Relaxed structures from a DFT study of CH3 adsorbed on Mo(321) precovered with 2.4 (Cp) per nm²

They can include metastable forms and reference structures, such as a clean host or a free molecule. Learned potentials proposed many of the starting structures, and made any amorphous part.

A slab (C21H23Mo99), relaxed in rev-vdW-DF2 with the first 45 atoms held:
143
Lattice="13.6343 0 0 -5.9991 12.2436 0 0 0 25" pbc="T T F"
Mo 0 0 6
Mo 2.363 1.36 6
Mo 4.727 2.721 6
Mo 7.09 4.081 6
Mo 9.453 5.442 6
Mo -1.818 6.802 6
Mo 0.545 8.162 6
Mo 2.909 9.523 6
Mo 5.272 10.883 6
Mo 9.271 0.291 6.841
Mo 11.635 1.652 6.841
Mo 0.364 3.012 6.841
Mo 2.727 4.373 6.841
Mo 5.09 5.733 6.841
Mo 7.453 7.093 6.841
Mo -3.818 8.454 6.841
Mo -1.454 9.814 6.841
Mo 0.909 11.175 6.841
Mo 4.908 0.583 7.683
Mo 7.272 1.943 7.683
Mo 9.635 3.304 7.683
Mo -1.636 4.664 7.683
Mo 0.727 6.025 7.683
Mo 3.09 7.385 7.683
Mo 5.454 8.745 7.683
Mo 7.817 10.106 7.683
Mo -3.454 11.466 7.683
Mo 0.545 0.875 8.525
Mo 2.909 2.235 8.525
Mo 5.272 3.595 8.525
Mo 7.635 4.956 8.525
Mo 9.998 6.316 8.525
Mo -1.272 7.677 8.525
Mo 1.091 9.037 8.525
Mo 3.454 10.397 8.525
Mo 5.817 11.758 8.525
Mo 9.817 1.166 9.366
Mo 12.18 2.526 9.366
Mo 0.909 3.887 9.366
Mo 3.272 5.247 9.366
Mo 5.636 6.608 9.366
Mo 7.999 7.968 9.366
Mo -3.272 9.328 9.366
Mo -0.909 10.689 9.366
Mo 1.454 12.049 9.366
Mo 3.102 0.111 10.222
Mo 5.46 1.487 10.21
Mo 7.816 2.847 10.216
Mo 10.176 4.203 10.245
Mo -1.103 5.548 10.231
Mo 1.26 6.916 10.212
Mo 3.633 8.273 10.203
Mo 5.996 9.637 10.218
Mo -5.262 10.99 10.224
Mo 1.12 1.765 11.021
Mo -0.702 8.576 11.03
Mo 12.386 0.412 11.054
Mo 3.476 3.128 11.068
Mo 5.839 4.5 11.082
Mo 8.211 5.87 11.074
Mo -3.075 7.223 11.095
Mo 1.666 9.938 11.055
Mo 4.011 11.298 11.067
Mo 10.362 2.036 11.848
Mo 7.986 0.721 11.883
Mo -0.898 3.397 11.881
Mo 1.453 4.76 11.86
Mo 3.796 6.137 11.857
Mo 6.181 7.501 11.899
Mo 8.53 8.891 11.885
Mo -2.734 10.197 11.917
Mo -0.352 11.572 11.868
Mo 3.669 0.948 12.749
Mo 1.839 7.77 12.732
Mo -4.687 11.866 12.733
Mo 5.987 2.345 12.78
Mo 10.773 5.066 12.841
Mo -0.522 6.448 12.754
Mo 4.187 9.12 12.773
Mo 6.573 10.476 12.752
Mo 8.41 3.701 12.857
Mo 12.882 1.241 13.448
Mo 6.253 5.356 13.442
Mo -2.561 8.09 13.447
Mo 4.535 12.133 13.433
Mo 1.614 2.671 13.522
Mo 8.68 6.745 13.498
Mo -0.176 9.474 13.522
Mo 3.951 3.974 13.579
Mo 2.164 10.786 13.552
Mo 6.217 0.256 14.298
Mo 8.52 1.62 14.282
Mo 11.031 2.756 14.297
Mo -0.287 4.2 14.31
Mo 2.032 5.684 14.27
Mo 4.366 7.062 14.303
Mo 6.668 8.281 14.291
Mo -2.12 11.048 14.31
Mo -4.626 9.732 14.466
C 9.375 5.037 14.912
C 8.483 3.825 15.23
H 8.885 5.999 15.347
C 1.087 9.782 15.544
C 2.778 2.992 15.605
C 10.683 4.777 15.574
H 7.513 4.085 15.688
C 1.294 3.072 15.806
H -2.24 5.587 15.765
H 1.618 8.863 15.799
C -0.389 9.868 15.798
H -5.809 12.227 15.794
H 3.316 2.078 15.864
C 1.662 11.093 15.893
C 9.379 2.881 16.014
C 3.34 4.296 15.969
C -5.309 11.296 16.049
C 1.013 4.493 16.206
C 5.431 7.67 16.244
C -3.896 11.113 16.206
H 2.707 11.223 16.184
H -3.193 11.957 16.19
H 0.813 2.252 16.349
C 10.62 3.571 16.337
H 4.378 4.421 16.283
H -0.84 9.022 16.328
C -0.651 11.269 16.259
C 2.287 5.176 16.418
C 7.683 10.069 16.385
C 0.622 11.953 16.415
H 4.817 6.784 16.539
H 6.606 9.942 16.472
H 8.969 2.156 16.735
H 6.4 7.455 16.731
H 4.971 8.545 16.734
C -3.675 9.772 16.682
H 0.157 4.754 16.846
C 8.7 9.132 16.771
H -2.724 9.331 16.965
H -1.436 11.502 16.98
H 6.788 0.538 17.104
H 11.309 3.288 17.133
H 2.429 6.025 17.089
H 8.54 8.108 17.096

A slab (C21H23Mo99), relaxed in rev-vdW-DF2 with the first 45 atoms held:
143
Lattice="13.6343 0 0 -5.9991 12.2436 0 0 0 25" pbc="T T F"
Mo 0 0 6
Mo 2.363 1.36 6
Mo 4.727 2.721 6
Mo 7.09 4.081 6
Mo 9.453 5.442 6
Mo -1.818 6.802 6
Mo 0.545 8.162 6
Mo 2.909 9.523 6
Mo 5.272 10.883 6
Mo 9.271 0.291 6.841
Mo 11.635 1.652 6.841
Mo 0.364 3.012 6.841
Mo 2.727 4.373 6.841
Mo 5.09 5.733 6.841
Mo 7.453 7.093 6.841
Mo -3.818 8.454 6.841
Mo -1.454 9.814 6.841
Mo 0.909 11.175 6.841
Mo 4.908 0.583 7.683
Mo 7.272 1.943 7.683
Mo 9.635 3.304 7.683
Mo -1.636 4.664 7.683
Mo 0.727 6.025 7.683
Mo 3.09 7.385 7.683
Mo 5.454 8.745 7.683
Mo 7.817 10.106 7.683
Mo -3.454 11.466 7.683
Mo 0.545 0.875 8.525
Mo 2.909 2.235 8.525
Mo 5.272 3.595 8.525
Mo 7.635 4.956 8.525
Mo 9.998 6.316 8.525
Mo -1.272 7.677 8.525
Mo 1.091 9.037 8.525
Mo 3.454 10.397 8.525
Mo 5.817 11.758 8.525
Mo 9.817 1.166 9.366
Mo 12.18 2.526 9.366
Mo 0.909 3.887 9.366
Mo 3.272 5.247 9.366
Mo 5.636 6.608 9.366
Mo 7.999 7.968 9.366
Mo -3.272 9.328 9.366
Mo -0.909 10.689 9.366
Mo 1.454 12.049 9.366
Mo 3.093 0.114 10.225
Mo 5.455 1.476 10.217
Mo 7.818 2.838 10.212
Mo 10.178 4.206 10.228
Mo -1.084 5.557 10.226
Mo 1.273 6.913 10.228
Mo 3.637 8.282 10.207
Mo 5.992 9.643 10.223
Mo -5.265 10.998 10.223
Mo 3.475 3.133 11.035
Mo -0.706 8.576 11.023
Mo 12.386 0.418 11.067
Mo 1.127 1.78 11.065
Mo 5.845 4.495 11.062
Mo 8.192 5.863 11.082
Mo -3.068 7.223 11.065
Mo 1.663 9.931 11.067
Mo 4.016 11.29 11.068
Mo 8.009 0.706 11.908
Mo 10.359 2.054 11.868
Mo -0.918 3.428 11.897
Mo 1.445 4.753 11.917
Mo 3.82 6.134 11.866
Mo 6.16 7.5 11.87
Mo 8.537 8.864 11.878
Mo -2.74 10.207 11.918
Mo -0.358 11.567 11.862
Mo 6.012 2.334 12.74
Mo 10.765 5.054 12.748
Mo -0.53 6.426 12.749
Mo 1.841 7.757 12.734
Mo 3.662 0.988 12.766
Mo 8.379 3.701 12.796
Mo 4.182 9.149 12.79
Mo 6.59 10.505 12.763
Mo -4.69 11.857 12.768
Mo 12.937 1.297 13.434
Mo -2.588 8.066 13.422
Mo 1.6 2.611 13.452
Mo 3.993 4.026 13.523
Mo 8.709 6.75 13.455
Mo -0.199 9.459 13.512
Mo 4.541 12.174 13.493
Mo 6.325 5.331 13.561
Mo 2.143 10.746 13.566
Mo 10.888 2.806 14.234
Mo 6.739 8.368 14.2
Mo 6.216 0.228 14.278
Mo 8.551 1.578 14.262
Mo 2.045 5.586 14.294
Mo 4.369 7.029 14.292
Mo -2.128 11.027 14.3
Mo -0.441 4.276 14.481
Mo -4.601 9.714 14.492
C 1.005 9.751 15.545
C 5.22 4.356 15.56
H 4.673 12.212 15.715
C 10.204 0.998 15.775
H 5.763 3.443 15.812
C 3.743 4.421 15.801
H -1.945 6.53 15.85
H 1.536 8.832 15.807
C -0.471 9.845 15.782
C 5.776 5.676 15.909
C 1.59 11.054 15.899
H 7.365 11.758 15.979
C -1.333 5.669 16.109
C 3.454 5.822 16.243
H 6.816 5.812 16.22
C 8.03 10.929 16.207
H 2.628 11.146 16.226
C -0.73 11.261 16.212
H 10.995 1.616 16.258
H 3.295 3.568 16.321
C 0.082 5.663 16.318
H 0.701 6.564 16.313
H -0.93 9.011 16.324
C 7.63 9.55 16.335
H 10.748 4.085 16.44
C -1.825 4.346 16.36
C 4.718 6.523 16.416
H 6.583 9.213 16.432
C 0.551 11.93 16.401
H 9.412 0.901 16.547
C -4.205 11.007 16.453
H -3.639 11.938 16.492
C -0.703 3.534 16.745
C 0.461 4.339 16.726
C 8.801 8.796 16.698
C -3.734 9.687 16.76
H 2.64 6.063 16.931
H 8.836 7.728 16.897
H -1.55 11.527 16.887
H -0.733 2.484 17.023
H 1.451 4.008 17.021
H 6.714 0.512 17.095
H 4.864 7.365 17.094
H -2.726 9.414 17.057

A slab (C21H23Mo99), relaxed in rev-vdW-DF2 with the first 45 atoms held:
143
Lattice="13.6343 0 0 -5.9991 12.2436 0 0 0 25" pbc="T T F"
Mo 0 0 6
Mo 2.363 1.36 6
Mo 4.727 2.721 6
Mo 7.09 4.081 6
Mo 9.453 5.442 6
Mo -1.818 6.802 6
Mo 0.545 8.162 6
Mo 2.909 9.523 6
Mo 5.272 10.883 6
Mo 9.271 0.291 6.841
Mo 11.635 1.652 6.841
Mo 0.364 3.012 6.841
Mo 2.727 4.373 6.841
Mo 5.09 5.733 6.841
Mo 7.453 7.093 6.841
Mo -3.818 8.454 6.841
Mo -1.454 9.814 6.841
Mo 0.909 11.175 6.841
Mo 4.908 0.583 7.683
Mo 7.272 1.943 7.683
Mo 9.635 3.304 7.683
Mo -1.636 4.664 7.683
Mo 0.727 6.025 7.683
Mo 3.09 7.385 7.683
Mo 5.454 8.745 7.683
Mo 7.817 10.106 7.683
Mo -3.454 11.466 7.683
Mo 0.545 0.875 8.525
Mo 2.909 2.235 8.525
Mo 5.272 3.595 8.525
Mo 7.635 4.956 8.525
Mo 9.998 6.316 8.525
Mo -1.272 7.677 8.525
Mo 1.091 9.037 8.525
Mo 3.454 10.397 8.525
Mo 5.817 11.758 8.525
Mo 9.817 1.166 9.366
Mo 12.18 2.526 9.366
Mo 0.909 3.887 9.366
Mo 3.272 5.247 9.366
Mo 5.636 6.608 9.366
Mo 7.999 7.968 9.366
Mo -3.272 9.328 9.366
Mo -0.909 10.689 9.366
Mo 1.454 12.049 9.366
Mo 3.084 0.111 10.225
Mo 5.456 1.47 10.213
Mo 7.823 2.834 10.211
Mo 10.188 4.207 10.209
Mo -1.088 5.565 10.213
Mo 1.272 6.921 10.248
Mo 3.63 8.267 10.223
Mo 5.994 9.638 10.213
Mo -5.276 10.997 10.216
Mo 5.836 4.486 11.031
Mo 4.031 11.288 11.028
Mo 12.392 0.419 11.076
Mo 1.084 1.767 11.057
Mo 3.475 3.128 11.061
Mo 8.201 5.855 11.064
Mo -3.068 7.219 11.085
Mo -0.698 8.584 11.057
Mo 1.653 9.942 11.074
Mo 8.011 0.683 11.864
Mo 10.366 2.049 11.866
Mo -0.91 3.441 11.894
Mo 1.454 4.769 11.868
Mo 3.83 6.101 11.904
Mo 6.18 7.487 11.867
Mo 8.531 8.863 11.876
Mo -2.724 10.223 11.888
Mo -0.38 11.598 11.904
Mo 3.631 0.971 12.727
Mo 6.052 2.325 12.748
Mo 8.389 3.677 12.727
Mo 6.563 10.502 12.746
Mo 10.706 5.08 12.765
Mo 1.874 7.792 12.818
Mo 4.2 9.169 12.751
Mo -4.692 11.858 12.787
Mo -0.486 6.417 12.863
Mo -2.628 8.102 13.442
Mo 2.172 10.817 13.437
Mo 1.604 2.647 13.474
Mo 4.033 3.934 13.484
Mo 6.355 5.381 13.537
Mo -0.219 9.415 13.452
Mo 4.527 12.195 13.526
Mo 12.872 1.285 13.58
Mo 8.676 6.689 13.587
Mo 6.222 0.177 14.218
Mo -4.533 9.746 14.227
Mo 8.571 1.476 14.317
Mo 10.909 2.988 14.286
Mo -0.465 4.359 14.303
Mo 4.449 6.929 14.304
Mo 6.729 8.395 14.28
Mo 2.134 5.405 14.364
Mo -2.201 11.027 14.474
C 0.472 7.747 14.864
C -0.45 6.567 15.217
H 0.034 8.723 15.307
C 2.912 3.383 15.425
H 2.283 2.444 15.504
C 1.792 7.451 15.502
C 11.657 0.313 15.602
H 3.963 3.042 15.602
C 7.519 5.736 15.609
H -1.413 6.866 15.671
H 2.513 8.257 15.687
C 10.17 0.392 15.801
C 6.033 5.801 15.818
H 8.059 4.826 15.879
H 6.186 11.643 15.885
C 12.209 1.628 15.966
C 0.423 5.626 16.028
C 8.066 7.054 15.97
H 2.164 0.616 16.245
C 9.88 1.801 16.228
C 5.737 7.212 16.23
H -0.387 1.776 16.274
H 2.632 3.987 16.304
H 5.561 4.969 16.349
C 1.681 6.295 16.34
H 9.101 7.197 16.286
H 3.686 11.801 16.317
C -3.056 12.111 16.347
C 4.352 0.099 16.392
H 4.84 1.077 16.406
C 11.15 2.486 16.438
C 7 7.911 16.432
C -3.285 10.7 16.487
C -2.001 10.069 16.631
C -0.999 11.079 16.58
H -4.258 10.236 16.703
H 0.071 10.924 16.721
H -0.013 4.936 16.77
H -1.83 9.008 16.797
H 9.017 2.049 16.863
H 4.875 7.466 16.863
H 11.287 3.345 17.096
H 7.13 8.773 17.088
H 2.326 6.073 17.192

A slab (C21H23Mo99), relaxed in rev-vdW-DF2 with the first 45 atoms held:
143
Lattice="13.6343 0 0 -5.9991 12.2436 0 0 0 25" pbc="T T F"
Mo 0 0 6
Mo 2.363 1.36 6
Mo 4.727 2.721 6
Mo 7.09 4.081 6
Mo 9.453 5.442 6
Mo -1.818 6.802 6
Mo 0.545 8.162 6
Mo 2.909 9.523 6
Mo 5.272 10.883 6
Mo 9.271 0.291 6.841
Mo 11.635 1.652 6.841
Mo 0.364 3.012 6.841
Mo 2.727 4.373 6.841
Mo 5.09 5.733 6.841
Mo 7.453 7.093 6.841
Mo -3.818 8.454 6.841
Mo -1.454 9.814 6.841
Mo 0.909 11.175 6.841
Mo 4.908 0.583 7.683
Mo 7.272 1.943 7.683
Mo 9.635 3.304 7.683
Mo -1.636 4.664 7.683
Mo 0.727 6.025 7.683
Mo 3.09 7.385 7.683
Mo 5.454 8.745 7.683
Mo 7.817 10.106 7.683
Mo -3.454 11.466 7.683
Mo 0.545 0.875 8.525
Mo 2.909 2.235 8.525
Mo 5.272 3.595 8.525
Mo 7.635 4.956 8.525
Mo 9.998 6.316 8.525
Mo -1.272 7.677 8.525
Mo 1.091 9.037 8.525
Mo 3.454 10.397 8.525
Mo 5.817 11.758 8.525
Mo 9.817 1.166 9.366
Mo 12.18 2.526 9.366
Mo 0.909 3.887 9.366
Mo 3.272 5.247 9.366
Mo 5.636 6.608 9.366
Mo 7.999 7.968 9.366
Mo -3.272 9.328 9.366
Mo -0.909 10.689 9.366
Mo 1.454 12.049 9.366
Mo 3.097 0.118 10.225
Mo 5.454 1.473 10.227
Mo 7.809 2.837 10.214
Mo 10.18 4.195 10.209
Mo -1.09 5.562 10.23
Mo 1.279 6.915 10.227
Mo 3.638 8.272 10.227
Mo 5.999 9.644 10.207
Mo -5.278 11.004 10.222
Mo 5.839 4.493 11.037
Mo 1.659 9.936 11.024
Mo 12.376 0.418 11.075
Mo 1.117 1.788 11.067
Mo 3.488 3.14 11.076
Mo 8.207 5.853 11.056
Mo -3.076 7.224 11.079
Mo -0.704 8.58 11.063
Mo 4.025 11.286 11.066
Mo 8 0.68 11.861
Mo 10.344 2.05 11.861
Mo -0.913 3.416 11.891
Mo 1.448 4.787 11.903
Mo 3.811 6.114 11.92
Mo 6.186 7.492 11.867
Mo 8.521 8.86 11.869
Mo -2.734 10.224 11.878
Mo -0.379 11.565 11.921
Mo 8.382 3.681 12.736
Mo 1.835 7.788 12.744
Mo 4.208 9.115 12.746
Mo 3.666 0.972 12.771
Mo 6.021 2.343 12.77
Mo 10.734 5.049 12.778
Mo -0.512 6.394 12.757
Mo 6.543 10.507 12.794
Mo -4.675 11.861 12.755
Mo 12.881 1.27 13.434
Mo -0.227 9.418 13.42
Mo 1.608 2.664 13.461
Mo 3.953 3.972 13.456
Mo 6.363 5.38 13.516
Mo 8.696 6.691 13.547
Mo -2.561 8.107 13.453
Mo 2.172 10.823 13.512
Mo 4.515 12.132 13.564
Mo -4.532 9.729 14.197
Mo 6.234 0.141 14.302
Mo 8.582 1.59 14.272
Mo 10.926 2.964 14.285
Mo -0.414 4.188 14.283
Mo 4.418 6.96 14.302
Mo 6.739 8.38 14.304
Mo 1.919 5.662 14.476
Mo -2.236 11.076 14.491
C 7.628 5.679 15.541
C 3.39 11.14 15.559
H 8.172 4.765 15.784
C 6.156 5.746 15.8
H 0.698 8.13 15.793
H 3.934 10.229 15.816
C 1.911 11.213 15.787
C 9.952 0.207 15.918
C 8.189 7 15.884
H 2.116 0.891 15.981
C 1.208 7.207 16.061
C 2.771 0.053 16.204
H 10.992 0.33 16.23
C 7.628 0.382 16.211
C -1.646 3.556 16.231
C 2.622 7.044 16.229
H 9.231 7.133 16.187
H 3.319 7.891 16.211
H 5.705 4.889 16.309
C 5.875 7.139 16.263
H 1.463 10.375 16.332
C -3.646 10.924 16.333
C 4.173 0.111 16.45
C 8.898 1.07 16.404
C 0.579 5.97 16.389
C 7.137 7.844 16.413
H -4.699 10.602 16.422
H 4.749 1.036 16.496
H 11.409 2.644 16.516
H -0.496 5.825 16.466
H -0.671 3.374 16.718
H -2.139 4.409 16.728
C 2.858 5.702 16.694
C -2.486 10.153 16.694
C 1.605 5.043 16.772
C -1.373 11.027 16.756
H 6.805 0.636 16.886
H -2.467 9.084 16.894
H 3.812 5.27 16.977
H 5.084 7.362 16.981
H 9.045 1.909 17.087
H 1.46 4.014 17.088
H 7.294 8.675 17.102
H -0.369 10.739 17.05
